First-principles data

At the ωB97M-V/SMD//B3LYP-D4 with no outer waters level, [VO(NH3)(OH)(H2O)3]⁺(aq) (distorted O_h, 2S+1 = 2) shows an IAO-derived charge on the vanadium atom of 1.41 e, an intrinsic atomic orbital charge on the ammonia ligand of 0.26 e, an average IAO charge per water ligand of 0.15 e, a q_IAO(O_oxo) of -0.58 e, a partial charge on the hydroxide ligand from intrinsic atomic orbital analysis of -0.52 e and a max q_IAO(H) of 0.442 e.